| Formula | Space group | Functional | Narrowing of the bands at the Fermi level by G0W0 from r2SCAN [%] | Occupied bandwidth by G0W0 from r2SCAN [eV] | Quasiparticle weight Z at the Fermi level by G0W0 from r2SCAN |
|---|---|---|---|---|---|
| Nb7BaO9 | P4/mmm, No. 123 | G0W0 from r²SCAN | -2 | 9.17 | 0.681 |